Calculated properties

AuSbS2 (space group P-1) by PBEsol+D3(BJ) (remark: doubtful) -> mean electron mass 0.35 m_e
La2C2N4ClF (space group Pm) by r2SCAN (remark: doubtful: the cell and its end members may not have kept one structure) -> energy of mixing from LaCN2F and LaCN2Cl in the P21/m structure 44.30 meV/atom
NbAuLi (space group Cmme), at a pressure of 6 GPa by SG4 -> density of states within about 0.2 eV of the Fermi level 0.492 states/eV per atom
LaLuS3 (space group Cmcm) by MACE-MPA-0 (machine-learned potential) -> shear modulus (Hill average) 35.63 GPa, Young's modulus (Hill average) 91.86 GPa, Poisson's ratio (Hill average) 0.289, longitudinal speed of sound in a polycrystal 4.556 km/s, transverse speed of sound in a polycrystal 2.482 km/s, elastic Debye temperature 287.6 K
Cr2InB (space group P63/mmc) by mBEEF -> net moment 0.73 μB/atom
AuBSe2 (space group I-42d) by SOGGA11 -> lowest optical phonon at the zone centre (negative if imaginary) -29.67 cm⁻¹
InAl3Sb4 (space group Cm) by AM05 -> calculated smallest direct gap 0.890 eV
barium yttrium oxide (space group Fd-3m), +2.25% isotropic strain within the (110) plane by HSE06 -> calculated smallest direct gap 5.136 eV
ordered Cd0.5Mg0.5S (space group Pmn21), -2.4% axial strain in the [001] direction by r2SCAN -> lowest optical phonon at the zone centre (negative if imaginary) 51.98 cm⁻¹, mean electronic relative permittivity 4.519, long-wavelength refractive index (mean over directions) 2.126
AgAl5 (space group P2/m) by MS2 -> density of states within about 0.2 eV of the Fermi level 0.352 states/eV per atom
ordered Hf0.5Ti1.5N (space group Imma) by PBEsol -> volume 12.8 Å³/atom
BaZnSi (space group P-6m2) by HSE12 (remark: without LO-TO splitting) -> top optical phonon 265 cm-1